amorphous InGaZnO4 with 6.9 OH per nm², surface Ga atom (bonded to 4 O, and to N of the adsorbate; 1.0 Å below the adsorbate-free surface's top heavy atom) beside the adsorbed product of the step O-H* + Hf(NMe2)4 → O-Hf(NMe2)3* + HNMe2, coverage 0.86 per nm² by r2SCAN ΔSCF on r2SCAN+rVV10 geometries (remark: its lab check passed, but had no case like this; one small patch, and a learned potential made the glass; the surface is metastable, as it has a lower form; the product may have lower forms) => ΔBE(Ga 2p3/2) vs. the substrate peak 0.14 eV, initial-state Ga 2p3/2 chemical shift referenced to the substrate signal -0.04 eV, ΔBE_final(Ga 2p3/2) vs. substrate peak 0.18 eV
the gas-phase dissociative electron attachment e⁻ + AlCl2(OH2) → AlCl2⁻ + H2O by PBE0-D3(BJ)//ωB97X-D3(BJ) (remark: not checked against measurements) => thermochemical threshold at 0 K -1.41 eV
Cu in #225, unsupported (110) film with a thickness of 0.76 nm, made, 6 atomic planes, ordered array of 5.5 H adatoms per nm² on the upper surface, at 300 K, current flow in the [1-10] direction by r2SCAN meta-GGA (remark: not checked against measurements) => Sharvin conductance per width GSh/W at a Fermi-level offset of -0.2 eV 7.84 G₀/nm, Sharvin conductance per width GSh/W at a Fermi-level offset of -0.1 eV 7.33 G₀/nm, Sharvin conductance per width GSh/W at a Fermi-level offset of +0.1 eV 7.44 G₀/nm, Sharvin conductance per width GSh/W at a Fermi-level offset of +0.2 eV 7.33 G₀/nm
H-covered 3C-SiC(001)-2×1, band of the bend of SiH bonded to two C and Si (the lower in wavenumber of 2 such; one mode per cell) at the reacting site after the step CH3(g) + H* → CH4(g) (at a surface Si atom), 1.5 nm² cell by rev-vdW-DF2 (remark: the product may have lower forms; less sure, as it couples to atoms that were held) => harmonic vibrational frequency 615 1/cm
clean (111) surface of platinum, one impact of a neutral 6.8 eV Xe atom, 45° off-normal incidence, aimed along a line 0.97 Å from one top-layer Pt atom and 1.34 Å from another, substrate temperature 0 K, depths relative to the highest substrate atom, negative above it by r2SCAN molecular dynamics (remark: one trajectory, not a mean) => projectile dNN (t = 129 fs) 2.22 angstrom, projectile dNN (t = 135 fs) 2.23 angstrom, projectile dNN (t = 193 fs) 3.15 angstrom, projectile dNN (t = 246.9 fs) 3.47 angstrom, projectile dNN (t = 273.8 fs) 3.79 angstrom, projectile dNN (t = 327.9 fs) 4.69 angstrom
hafnium nitride (HfN) in #225, Hf vacancy hopping, diffusion of the material's own atoms by r2SCAN meta-GGA => relaxation volume Ω_rel of the lowest-energy state -2.9 Å³, saddle-point relaxation volume 4.7 Å³
Si(100)-(2×1) with the dangling bond of every dimer atom saturated by one Cl, Hf atom (in HfI3; bonded to 3 I, and to Cl of the surface) of reacted HfI4 (split into ClHfI3 (with Cl from the slab, with no bond to the surface) and I (on Si)), θ = 0.85 nm⁻² by r2SCAN+rVV10 (remark: other products may be lower) => bonded Hf–I distance 2.66 angstrom, length of the Hf-Cl bond to the substrate 2.30 angstrom, vertical position with respect to the top non-H surface atom prior to adsorption 4.0 angstrom
O vacancy with 2 H added, near the interface between amorphous SiO2 and the amorphous InGaZnO4 beneath it (model 2), depth in a-SiO2 = 0.5 Å, relative to interface 2 by r2SCAN meta-GGA (remark: one site in one model; includes a wider rearrangement of the stack; the passivant doesn't stay bonded at the defect; not checked against measurements) => Eb relative to 2 free H atoms (positive if bound), EF at the VBM of a-InGaZnO4 8.18 eV, −ΔE for the capture of 2 free H atoms, EF at midgap of a-InGaZnO4 6.67 eV
bare Ir(111), surface Ir atom (bonded to 9 Ir, and to C and Ru of the adsorbate; level with the adsorbate-free surface's top heavy atom) beside reacted Ru(EtCp)2 (split into C14H17Ru (on Ir) and H (on Ir)), coverage 0.98 per nm² by r2SCAN on r2SCAN+rVV10 geometries (remark: other products may be lower) => atoms-in-molecules (AIM) charge on Ir in the ground state -0.01 e, Q_Bader of Ir (final state, incl. core-hole charge) -0.17 e
Al3Ta intermetallic in #139, (103) slab, outer planes as cut: Al/Al/Ta/Al at depths of 0.0/0.6/1.1/1.7 Å, axes: 3.8 × 3.8 × 8.6 Å by RPBE//rev-vdW-DF2 (remark: not checked against measurements) => surface energy per unit area (at mid-range chemical potentials) 1.84 J/m²
In-Ga-Zn oxide (amorphous, 3:2:1 metal atomic ratio), O atom (bonded to 3 In and 1 Zn at 2.02 to 2.34 Å), defect-free quenched configuration #1 by r2SCAN meta-GGA (remark: such values missed their lab check; a learned potential made the glass) => ¹⁷O QCC (C_Q) 3.34 MHz, electric-field-gradient (EFG) asymmetry η 0.28
Ag in Fm-3m, Ru on Ag's site at the intrinsic stacking fault on (111) by r2SCAN meta-GGA (remark: not checked against measurements) => segregation energy at the site closest to the fault plane (negative = bound) 0.111 eV, segregation energy at the lowest-energy site near the fault (negative = bound) 0.001 eV
Sn_1 on monolayer MoS2 by r2SCAN+rVV10 (remark: this method missed its lab check on metal adatoms; functionals disagree on its spin) => ΔE_ads from the free atom (negative = exothermic) -1.187 eV
the gas-phase reaction MoCl4(NH2) → MoCl4 + NH2 by a collision-limit estimate on ωB97M(2)//PBE0-D3(BJ) (remark: not checked against measurements) => log₁₀ of the upper-bound high-pressure-limit rate coefficient in s⁻¹ at 200 °C -6.5, log₁₀ of the upper-bound high-pressure-limit rate coefficient in s⁻¹ at 300 °C -2.3, log₁₀ of the upper-bound high-pressure-limit rate coefficient in s⁻¹ at 400 °C 0.7
gas-phase dissociative electron attachment e⁻ + Rh(MeCp) → Rh⁻ + MeCp by CCSD(T)//ωB97X-D3(BJ) (remark: not checked against measurements; an atom's spin-orbit lowering may be too small) => thermochemical threshold at 0 K 2.11 eV
clean molybdenum (110) surface, reaction MoCl5 → MoCl5* (between the inhibitors) at a full inhibitor layer of butanal (bound by butanal → C4H7O* + ½ H2; 5.9 per nm²), supercell area of 1.54 nm² by rev-vdW-DF2//r2SCAN+rVV10 (remark: not checked against measurements; the inhibitors move aside, over an unknown barrier) => energy change of reaction from isolated reactants to adsorbed products -1.34 eV